Task: estimate the DFT (r2SCAN) result for C_i near the SiO2/4H-SiC interface, polar (0001) and (000-1) faces (0.5 Å deep in the 4H-SiC from interface 1, Si face (0001) in contact with SiO2, bonds to 2 C + 1 Si in charge state +2, to 1 C + 3 Si in charge state -2) (remark: one site in one model; a lower state of another sort isn't counted; the same calculation in HSE06 missed its lab check).
Answer: effective correlation energy U_eff at charge state 0 1.13 eV

Task: estimate the DFT (r2SCAN) result for interstitial oxygen in amorphous indium gallium zinc oxide (In:Ga:Zn = 1:1:2) (site with a peroxo group for q = 0, binding Zn (2.01 Å) and In (2.17 Å) through one O, Zn (1.97 Å) and In (2.29 Å) through the other) (remark: a learned potential made the glass; not checked against measurements, and a related check on crystals missed; a single hole may be bound too weakly; one site in one model; includes a lasting rearrangement of the glass).
Answer: U_eff -0.20 eV

Q: What does hybrid DFT (HSE06) give for a single N-for-O substitution in a low-density model of amorphous InGaZnO4 at 5.24 g/cm³ (mean over 3 sites with 1 In + 1 Ga + 1 Zn around the replaced O) (remark: a learned potential made the glass; not checked against measurements, and a related check on crystals missed; a single hole may be bound too weakly)?
A: The U_eff is 0.79 eV.

Task: estimate the DFT (r2SCAN) result for an N vacancy near the pseudomorphic Al0.25Ga0.75N/GaN(0001) interface (interface 2: N-polar GaN(000-1) against Al0.25Ga0.75N, site 0.9 Å into GaN with 1 Al and 3 Ga neighbours) (remark: one site in one model; the same calculation in HSE06 missed its lab check).
Answer: effective correlation energy U_eff at charge state +2 -0.13 eV, effective correlation energy U_eff at charge state +1 2.61 eV and effective correlation energy U_eff at charge state 0 0.25 eV

Q: What does hybrid DFT (HSE06) give for Si4O5N2/Si(001) interface with a nearby nitrogen vacancy (site in the amorphous Si4O5N2 film, 1.0 Å off interface 2, CN = 3 (Si)) (remark: one site in one model; the defect moves or rebonds away from this site; this method missed its lab check)?
A: The effective correlation energy U_eff at charge state 0 is 0.78 eV.

Q: What does hybrid DFT (HSE06) give for O vacancy near the amorphous Al2O3/amorphous In3GaZn2O8 interface (distance to interface 1 = 2.3 Å, in a-In3GaZn2O8, nearest neighbors 2 × Ga, 1 × Zn) (remark: one site in one model; includes a wider rearrangement of the stack; not converged with the cell's size; a lower structure may be missing; this method missed its lab check)?
A: The effective correlation energy U_eff at charge state +1 is -1.51 eV.

Task: estimate the TASK result for hydrogen at an interstitial site near the junction of orthorhombic-phase Hf0.5Zr0.5O2(100) and amorphous SiO2 (z = 0.9 Å into a-SiO2 (z = 0 at interface 1), nearest bonded atoms 1 O at q = +1 and 1 Si at q = -1) (remark: one site in one model; the H stays a proton, with its electrons on the stack's own atoms; the same calculation in HSE06 missed its lab check).
Answer: effective correlation energy U_eff at charge state 0 -3.63 eV

Q: What does DFT (r2SCAN) give for V_O near the m-HfO2(001)/a-SiO2 interface (in monoclinic HfO2, 0.8 Å from interface 2, at a 2-Hf coordinated site) (remark: one site in one model; a lower electronic state wasn't relaxed; the same calculation in HSE06 missed its lab check)?
A: The effective correlation energy U_eff at charge state -1 is 0.49 eV.

Task: estimate the DFT (r2SCAN) result for a near-interface Si dangling bond with three Si neighbours in La:HfO2/SiO2/Si(001) (d = 0.7 Å into Si, interface 4: lower Si(001)/SiO2) (remark: one site in one model; the same calculation in HSE06 failed its lab check).
Answer: effective correlation energy U_eff at charge state 0 0.90 eV

Task: estimate the HSE06 (relaxed in HSE06) result for O interstitial in amorphous In-Ga-O (In:Ga = 2:1) (site that forms a peroxide in charge state 0, with O–In bond lengths of 2.12 and 2.19 Å for one O and 2.22, 2.25 and 2.35 Å for the other) (remark: a learned potential made the glass; not checked against measurements, and a related check on crystals missed; one site in one model).
Answer: U_eff -1.39 eV

Task: estimate the DD-PBE0 result for a peroxide defect formed by hole self-trapping (charge state +2) in a-Ga2O3 (on atoms within a few Å of an O site at the top of the valence band, originally bonded to Ga at 1.76 Å, Ga at 1.83 Å) (remark: a learned potential made the glass; not checked against measurements, and a related check on crystals missed; a single hole may be bound too weakly; one site in one model).
Answer: U_eff -0.99 eV

Task: estimate the HISS result for interstitial H near the interface of SiO2 on the polar faces of GaN (0.1 Å into the amorphous SiO2 from interface 2, the N face, (000-1), of GaN against SiO2, bonded to 1 N at charge +1, bonded to 1 Si at charge -1) (remark: one site in one model; the H stays a proton, with its electrons on the stack's own atoms; the same calculation in HSE06 missed its lab check).
Answer: effective correlation energy U_eff at charge state 0 -1.37 eV